antipolar Pbca-HfO2 with 6.25% of the host cations replaced by aluminum and 1.56% of the oxygen sites left vacant to compensate, coherent with the (111) plane of the polar phase at 0% biaxial strain, in its own most stable orientation, one SQS supercell (Hf30Al2O63); r2SCAN+rVV10; volume per cation site: 32.51 Å³; mean in-plane stress (positive if tensile): 0.6 GPa
(0001)-oriented wurtzite Al0.75Sc0.25N between short-circuited silicon-terminated NiSi2(111) electrodes, 8 cation planes thick, ordered alloy with zigzag chains of the rarer cation, fluorite-type NiSi2 strained to fit the film, abrupt single-domain model; LDA on r2SCAN+rVV10 geometries (remark: the same calculation in HSE06 missed its lab check); electron barrier (interface that the polarization points away from): 1.76 eV; electron barrier (interface that the polarization points toward): 1.64 eV; hole barrier (interface that the polarization points away from): 1.70 eV; hole barrier (interface that the polarization points toward): 1.82 eV
hydroxylated m-HfO2(-111) with 2.3 terminal and 2.3 bridging OH groups per nm², reaction O-Hf(OMe)3* + H2O → O-Hf(OH)(OMe)2* + MeOH (co-reactant's ligand exchange; following O-H* + Hf(OMe)4 → O-Hf(OMe)3* + MeOH; the grafted Hf is bonded to two O of the surface), 1.31 nm² supercell; r2SCAN+rVV10 (remark: this method missed its lab check on barriers; the barrier may be largely the molecule's release from another site); activation barrier (from the adsorbed state): 1.09 eV; transition-state energy (relative to the separated reactants): -0.27 eV; reverse barrier (from the adsorbed products): 0.31 eV; overall barrier (largest rise from any state to a later one, desorption included): 1.49 eV
bare W(110) slab, reaction Mo(NMe2)4 → C8H23MoN4* + H* (by C-H scission; Mo(NMe2)4 = tetrakis(dimethylamido)molybdenum) at a full inhibitor layer of acetylacetone (enol) (bound by Hacac → C5H7O2* + ½ H2; 2.7 per nm²), cell footprint 1.48 nm², gas pressure set to 10 Pa; transition-state theory on optB88-vdW//r2SCAN+rVV10 (remark: not checked against measurements; with estimated vibrations); Arrhenius activation energy of the reaction from the adsorbed state (250 °C): 1.73 eV; log10 of the rate constant of the reaction from the adsorbed state in s⁻¹ (250 °C): -8.0; log10 of the reaction probability per collision (250 °C): -19.2
freestanding (001)-oriented ZrO2 thin film 5 cation layers thick, cut from the ferroelectric orthorhombic Pca2_1 phase, bare slab, polar direction along c, face labels follow the polarization of the bulk-truncated structure; LDA on r2SCAN+rVV10 geometries (remark: not checked against measurements); energy of the crystal that it was cut from relative to the bulk monoclinic (P21/c) phase: 40.1 meV per cation
the reaction Ru(cyclo[CCH2CH2CHCHCH2CH2CH])(CO)3* → Ru(CO)3* + cyclo[CCH2CH2CHCHCH2CH2CH]* on Ru(0001); harmonic transition-state theory on rev-vdW-DF2 (remark: this method missed its lab check on barriers; a ligand is bound by another atom than usual; the saddle is mainly another motion than the bond's breaking); log10 of the forward rate constant in s⁻¹ (200 °C): 11.8; log10 of the forward rate constant in s⁻¹ (300 °C): 11.9; log10 of the forward rate constant in s⁻¹ (400 °C): 12.0
Si(CH3)3(N(C(CH3)(NCH(CH3)2))(CH(CH3)2)) adsorbed on Cu(111); optB88-vdW//rev-vdW-DF2 (remark: the same calculation in rev-vdW-DF2 missed its lab check on binding energies); harmonic free energy of adsorption at 10 Pa (200 °C): 0.25 eV; harmonic free energy of adsorption at 10 Pa (300 °C): 0.53 eV; harmonic free energy of adsorption at 10 Pa (400 °C): 0.81 eV
amorphous In-Ga-Zn oxide (In:Ga:Zn = 1:1:4), O atom (bonded to 4 Zn at 1.93 to 2.08 Å), defect-free, quenched sample 1; DFT (r2SCAN) (remark: such values missed their lab check; a learned potential made the glass); quadrupole coupling C_Q of ¹⁷O: -0.96 MHz; field-gradient asymmetry η: 0.68
MoSCl2⁺ formation from gaseous MoSCl3⁺ by neutral loss of Cl; ωB97M-V//ωB97X-D3(BJ) (remark: not checked against measurements); dissociation energy at 0 K: 3.73 eV
reaction HfOCl2(g) → HfOCl(g) + Cl(g); CCSD(T)//ωB97X-D3(BJ) (remark: not checked against measurements); bond dissociation energy at 0 K: 4.95 eV
V_O with added F near the a-HfO2/a-In3GaZn2O8 interface, 5.1 Å into the a-HfO2 from interface 1; DFT (r2SCAN) (remark: one site in one model; the defect moves or rebonds away from this site; a lower structure may be missing; not checked against measurements); binding energy (positive if bound) relative to interstitial F 5.7 Å into the amorphous HfO2 (Fermi level at the VBM of amorphous In3GaZn2O8): 1.20 eV; binding energy (positive if bound) relative to interstitial F 5.7 Å into the amorphous HfO2 (Fermi level at mid-gap of amorphous In3GaZn2O8): 1.20 eV; binding energy (positive if bound) relative to interstitial F 5.7 Å into the amorphous HfO2 (Fermi level at the CBM of amorphous In3GaZn2O8): 1.20 eV
bare C54-TiSi2(001), surface Ti atom (bonded to H and 8 Si, and to C of the adsorbate; 0.1 Å above the adsorbate-free surface's top heavy atom) beside intact adsorbed GaMe3, coverage 0.64 per nm²; PBEsol ΔSCF on r2SCAN+rVV10 geometries (remark: its lab check passed, but had no case like this; the thin slab distorts; the surface is metastable, as it has a lower form; at best metastable, as a reacted form is lower); core-level Ti 2p3/2 binding-energy shift (relative to the substrate's own line): 0.62 eV
Sn on In's site with added H near the interface of amorphous HfO2 on amorphous In2O3, 3.0 Å into the amorphous In2O3 from interface 1; HISS (remark: one site in one model; includes a wider rearrangement of the stack; not checked against measurements); passivation reaction energy (negative if exothermic) exchanging atoms with H2 molecules (Fermi level at mid-gap of amorphous In2O3): -2.38 eV
Si monovacancy on C40 NbSi2(10-10) with Si termination, as-cleaved surface cell kept, top atoms shifted to the lowest minimum found; RPBE (remark: the same calculation in r2SCAN missed its lab check on pure metals' adatoms); migration barrier (along [010]): 0.92 eV; activation energy of diffusion, formation plus migration (along [010], stoichiometric crystal at 300 °C): 1.23 eV; migration barrier (across [010]): 2.19 eV; activation energy of diffusion, formation plus migration (across [010], stoichiometric crystal at 300 °C): 2.50 eV
amorphous MoO3 with an OH density of 4.1 nm⁻², as a model of native Mo oxide, reaction O-H* + MoO2Cl2 → O-MoO2Cl* + HCl at a full inhibitor layer of 3-hexyne (bound by hexyne + H* → C6H11*; 2.7 per nm²), surface cell area 1.46 nm²; optB88-vdW//r2SCAN+rVV10 (remark: not checked against measurements; one patch of a glass that a learned potential made; the separated products may be too high); reaction energy (from the separated reactants to the separated products): 0.45 eV
two-atom system of uncharged Y and Ta in free space, for the lowest-energy unrestricted determinant found; scalar-relativistic r2SCAN (remark: spin-contaminated, so the true ground state's may differ); net number of unpaired spins (1.4 Å apart): 0.00; net number of unpaired spins (1.5 Å apart): 0.00; net number of unpaired spins (1.6 Å apart): 0.00; net number of unpaired spins (1.8 Å apart): 0.00
amorphous TiO2 with 4.1 OH per 100 Å² of surface, reaction C5H13O2Si* + H2 → C5H14O2Si + H* at a full inhibitor layer of trimethoxy(propyl)silane (bound by Si(nPr)(OMe)3 + H* → SiC5H13O2* + CH4O; 2.0 per nm²), surface cell area 1.46 nm²; r2SCAN+rVV10 (remark: this method missed its lab check on layers' densities and losses; one patch of a glass that a learned potential made); activation barrier (from the adsorbed state): 2.28 eV; transition-state energy (relative to the separated reactants): 2.17 eV; reaction energy (from the separated reactants to the adsorbed products): 1.34 eV; reaction energy (from the separated reactants to the separated products): 2.44 eV; reaction energy (from the separated reactants to the separated products, with the surface annealed): 2.32 eV; desorption energy of the gaseous product: 1.09 eV
[Cu(OH)2]- (solvent: water), linear, S = 0; ωB97M-V/SMD//B3LYP-D4 with no outer waters; HOMO energy: -8.386 eV; LUMO energy (may be a diffuse state): 0.893 eV; continuum solvation energy: -293.4 kJ/mol; dipole moment (about the center of mass): 2.63 D
electron-impact ion-pair formation from gas-phase ZnCl2(C2H4) producing ZnCl2⁻ and C2H4⁺; B2GP-PLYP-D3(BJ)//ωB97X-D3(BJ) (remark: not checked against measurements); thermochemical threshold energy at 0 K: 9.53 eV
gas-phase dissociative electron attachment e⁻ + HfBr(NMe2) → HfBr + NMe2⁻; CCSD(T)//ωB97X-D3(BJ) (remark: not checked against measurements; the spin-orbit correction may lower a closed shell slightly too much); thermochemical threshold energy at 0 K: 3.70 eV
two-atom system of uncharged He and Rh in free space, energetically lowest electronic state obtained; scalar-relativistic r2SCAN; highest occupied orbital energy (0.07 Å apart): -4.61 eV; highest occupied orbital energy (0.1 Å apart): -4.65 eV; highest occupied orbital energy (0.125 Å apart): -4.71 eV; highest occupied orbital energy (0.15 Å apart): -4.76 eV; highest occupied orbital energy (0.2 Å apart): -4.81 eV; highest occupied orbital energy (0.25 Å apart): -4.85 eV
gaseous Al(NEtMe)3, name: tris(ethylmethylamido)aluminium; ωB97X-D3(BJ); Al-N distance (center to ligand): 1.780 Å; smallest N-Al-N angle: 119 degrees; largest N-Al-N angle: 121 degrees
amorphous 4:2:3 indium-gallium-zinc oxide, O atom (bonded to 1 In and 2 Ga; 3.26 Å from the defect) at an O vacancy (charge +2; the missing O was bonded to 1 Ga and 2 Zn; nearest metals Zn at 2.0 Å, Ga at 2.1 Å, Zn at 2.3 Å, In at 3.5 Å and Ga at 3.6 Å); LAK on r2SCAN geometries (remark: such values missed their lab check; a learned potential made the glass); quadrupole coupling C_Q of ¹⁷O: 4.05 MHz
chlorine at a Σ3 (112)[1-10] symmetrical tilt grain boundary in face-centered cubic iridium, substituted for Ir, areal solute concentration 1.38 atoms/nm²; r2SCAN + Landauer transport (remark: this method missed its lab check on pure metals' clean boundaries; may not be converged); specific resistance added to the clean boundary's: 0.053 fΩ m²; specific resistance: 0.628 fΩ m²; mean electron reflection probability: 55.6 %; Landauer conductance per area: 0.8854 ×10¹⁵ S/m²